{"formula": "rhombohedral Na2SnGeCl6", "sg": "R3, no. 146", "case": "ε_[1-100] = -0.5%, uniaxial", "xc": "r²SCAN", "volume [Å³ per atom]": 30.2}
{"formula": "monoclinic Pb2Ti3O8", "sg": "C2/m, no. 12", "xc": "DFT-LDA", "formation energy [eV per atom]": -2.76}
{"formula": "hexagonal Ge2Bi2Te5", "sg": "P-3m1", "xc": "r²SCAN", "computed smallest direct gap [eV]": 0.780}
{"formula": "hexagonal SrCaNI", "sg": "P6_3mc, no. 186", "xc": "PET-MAD-S 1.6 (machine-learned potential)", "formation energy [eV per atom]": -1.41}